Calculated properties

- K3UV2Se6 in No. 12: r2SCAN+rVV10 absolute value of the spin moment μ_S at the U site (SOC included) 1.74 μ_B, absolute value of the spin moment μ_S at the V site (SOC included) 2.34 μ_B, total spin magnetic moment with spin-orbit coupling 6.91 μB per formula unit
- HgGaSeBr in No. 156: r2SCAN+rVV10 centroid of the occupied Se 4p PDOS (E_VBM = 0) -3.47 eV, Br 4p orbital occupancy per atom 5.3, centroid of the occupied Br 4p PDOS (E_VBM = 0) -2.48 eV
- RuC4O4 in Ibam: r2SCAN+rVV10 V_zz at the Ru nucleus 5.62 ×10²¹ V/m², asymmetry parameter of the electric field gradient at Ru 0.10, magnitude of e²qQ/h at the Ru site 62.6 MHz, highest Ru NQR frequency 18.7 MHz
- CuScSnSe3 in No. 11: r2SCAN atomic volume 22.7 Å³ per atom
- C10H12BrNO2 in No. 4: r2SCAN+rVV10 shifted to the HSE06 gap index of refraction at 589 nm along a principal axis tilted 22° from a 1.68, refractive index along the b axis at 589 nm 1.74, refractive index at 29° from [001] at a wavelength of 589 nm 1.88
- Ti3TaN in C2/m: r2SCAN imaginary part of the dielectric constant due to interband transitions at 0.5 eV 99, imaginary part of the dielectric constant due to interband transitions at 0.75 eV 57, imaginary part of the dielectric constant due to interband transitions at 1 eV 40, imaginary part of the dielectric constant due to interband transitions at 1.25 eV 35, imaginary part of the dielectric constant due to interband transitions at 1.5 eV 30, imaginary part of the dielectric constant due to interband transitions at 2 eV 20
- Rb2AgAu3I8 in No. 15: r2SCAN+rVV10 Pugh ratio (K/G) 2.28, P-wave velocity V_P 2.05 km/s, speed of sound (transverse waves) 1.08 km/s, Debye velocity 1.21 km/s, Θ_D 109 K, minimum lattice thermal conductivity κ_min 0.21 W m⁻¹ K⁻¹
- CrNp2Cl8 in No. 12: r2SCAN+U+rVV10 absolute value of the spin moment μ_S at the Cr site (SOC included) 3.45 μ_B, absolute value of the spin moment μ_S at the Np site (SOC included) 3.53 μ_B, total spin magnetic moment with spin-orbit coupling 3.76 μB per formula unit
- CaH4I2O10·4H2O in No. 15: r2SCAN+rVV10 average electron effective mass 0.91 m_e
- Sr3CeTi4O12 in No. 6: HSE06 calculated energy gap 0.00 eV
- SrTi(PO4)2 in No. 12: r2SCAN calculated logarithmic volume derivative of the minimum direct bandgap -1.72 eV, hydrostatic bulk modulus 66.0 GPa
- MgAgAl in No. 62: r2SCAN average atomic basin volume of magnesium from Bader analysis 6.7 Å3, average atomic basin volume of silver from Bader analysis 32.0 Å3, average atomic basin volume of aluminum from Bader analysis 16.0 Å3
- VS2 (vanadium disulfide) in No. 160: r2SCAN+rVV10 shifted to the HSE06 gap real part of the refractive index at 589 nm with the electric field perpendicular to c 3.79, refractive index for 589 nm light polarised parallel to the c-axis 3.23
- ZrPtZn in No. 62: r2SCAN D(E_F) with spin-orbit interaction 0.52 per eV per atom, cohesive energy including spin-orbit coupling 4.94 eV/atom
- KGe3AsP2 in No. 26: HSE06 calculated energy gap 1.62 eV
- Sc2HfZn2 in Cmcm: r2SCAN nearest-neighbour Sc–Zn distance 2.84 Å, nearest-neighbour Hf–Zn distance 2.89 Å